Simulation summary

HISS gives a substitutional hafnium impurity at the germanium site in hexagonal GeO2 (N↑ − N↓ equivalent to 1 μB at q = +1 and 0 μB at q = 0) (remark: from an extrapolated curve; such values missed their lab check) a reorganization energy in charge state +1, from the optimized geometry of charge state 0 of 1.34 eV and a Huang–Rhys factor in charge state +1, starting from the geometry of charge state 0 of 45.
DD-r2SCAN predicts that Fe on Ti's site in anatase TiO2 [I41/amd] (net spin 3 μB at charge +1 and 4 μB at charge 0) (remark: the same atoms are lower as another defect; such values missed their lab check) has a reorganization energy in charge state +1, from the optimized geometry of charge state 0 of 0.90 eV, a Huang–Rhys factor in charge state +1, starting from the geometry of charge state 0 of 15, an effective phonon frequency ħΩ for charge state +1 in the +1/0 configuration coordinate diagram of 54 meV, a reorganization energy in charge state 0, from the optimized geometry of charge state +1 of 1.10 eV, a Huang–Rhys factor in charge state 0, starting from the geometry of charge state +1 of 17 and an effective phonon frequency ħΩ for charge state 0 in the +1/0 configuration coordinate diagram of 60 meV.
hybrid DFT (HSE06) gives interstitial W in alpha-Al2O3 [R-3c] (net spin 1 μB at charge +3 and 2 μB at charge +2, in a metastable form at charge +3) (remark: one charge is never the lowest (negative U); the same atoms are lower as another defect; such values missed their lab check) a reorganization energy in charge state +3, from the optimized geometry of charge state +2 of 1.12 eV, a Huang–Rhys factor in charge state +3, starting from the geometry of charge state +2 of 13, an effective phonon frequency ħΩ for charge state +3 in the +3/+2 configuration coordinate diagram of 81 meV, a reorganization energy in charge state +2, from the optimized geometry of charge state +3 of 1.14 eV, a Huang–Rhys factor in charge state +2, starting from the geometry of charge state +3 of 13 and an effective phonon frequency ħΩ for charge state +2 in the +3/+2 configuration coordinate diagram of 82 meV.
hybrid DFT (HSE06) gives a substitutional sulfur impurity at the oxygen site neighboring a substitutional zirconium impurity at the silicon site in alpha-quartz SiO2 (N↑ − N↓ equivalent to 1 μB at q = -1 and 0 μB at q = -2) (remark: it has rearranged away from the named sites; a lower electronic state was found; such values missed their lab check) a reorganization energy in charge state -1, from the optimized geometry of charge state -2 of 2.16 eV and a reorganization energy in charge state -2, from the optimized geometry of charge state -1 of 2.28 eV.
DD-r2SCAN predicts that Mg on Hf's site next to Ti on Hf's site in monoclinic HfO2 [P21/c] (net spin 0 μB at charge -2 and 1 μB at charge -3) (remark: the pair isn't bound at some charges; such values missed their lab check) has a reorganization energy in charge state -2, from the optimized geometry of charge state -3 of 1.09 eV, a Huang–Rhys factor in charge state -2, starting from the geometry of charge state -3 of 19, an effective phonon frequency ħΩ for charge state -2 in the -2/-3 configuration coordinate diagram of 53 meV, a reorganization energy in charge state -3, from the optimized geometry of charge state -2 of 1.12 eV, a Huang–Rhys factor in charge state -3, starting from the geometry of charge state -2 of 20 and an effective phonon frequency ħΩ for charge state -3 in the -2/-3 configuration coordinate diagram of 50 meV.